Compound  Symmetry  System  Method  Remark  Formation energy [eV]
MgCdSn2O6  R3  neutral oxygen interstitial, 40-atom cell, from the pure elements  LAK  doubtful: it includes the strain energy of another functional's geometry  1.54
chalcopyrite MgSiAs2  -  neutral silicon-on-magnesium antisite, 32-atom cell, from the pure elements  PBEsol  -  2.47
SnSi5Ge6  Cm  neutral tin-on-silicon antisite (site 4 of 5), 36-atom cell, from the pure elements  PBE  -  0.17
AlGaO3  R32  neutral hydrogen interstitial defect, 40-atom cell, from the pure elements  PBEsol  -  3.21
W2Cr2CN  P4mm  neutral carbon-on-nitrogen antisite, 24-atom cell, from the pure elements  PBE  -  0.36
GeSi3  Pmn21  neutral Ge vacancy, 32-atom cell, Si-rich  r2SCAN  doubtful: it includes the strain energy of another functional's geometry  4.14
Mg3ZnO4  Pm-3m  neutral magnesium monovacancy, 32-atom cell, from the pure elements  PBE  doubtful  7.31
Bi2GeO5  Cmc21  neutral fluorine interstitial defect, 32-atom cell, from the pure elements  r2SCAN+rVV10  doubtful: it includes the strain energy of another functional's geometry  -1.02